Calculated properties

DFT-LDA run on H₂I₃ (Fdd2) finished: density of states within about 0.2 eV of the Fermi level = 0.499 states/eV per atom
AM05 run on body-centered cubic V finished: density of states within about 0.2 eV of the Fermi level = 1.717 states/eV per atom, mean Fermi velocity = 4.096 10⁵ m/s, Drude plasma energy (mean over directions) = 8.378 eV, resistivity times mean free path, ρλ (mean over directions) = 3.413 10⁻¹⁶ Ω m²; vs measured: plasma energy 4.92 eV (from infrared Drude fit, optical)
WC run on Au3Cd (Pm-3m) finished: density of states within about 0.2 eV of the Fermi level = 0.319 states/eV per atom
r2SCAN meta-GGA run on ordered SrGa₁.₅Al₀.₅ (P6̄m2) (remark: doubtful) finished: density of states within about 0.2 eV of the Fermi level = 0.380 states/eV per atom
HSE06 hybrid DFT run on CuSiP₂ (I4̄2d), on the lattice of CuGeP2 finished: density of states within about 0.2 eV of the Fermi level = 0.486 states/eV per atom
WC run on Al₂TaC₃ (P3̄m1), on the lattice of Zr2TaC3 finished: density of states within about 0.2 eV of the Fermi level = 0.307 states/eV per atom
DFT (PBEsol) run on NiAu₃ (P4/mmm), -4.5% biaxial strain in the (001) plane finished: density of states within about 0.2 eV of the Fermi level = 0.606 states/eV per atom, mean Fermi velocity = 5.292 10⁵ m/s, energy relative to the unstrained cell = 14.97 meV/atom, mean in-plane stress, positive in tension = -4.292 GPa
OFR2 run on YPd2Al (P63/mmc), +1.12% shear strain between [11-20] and [1-100] finished: density of states within about 0.2 eV of the Fermi level = 0.568 states/eV per atom, energy relative to the unstrained cell = 0.221 meV/atom, shear stress = 0.411 GPa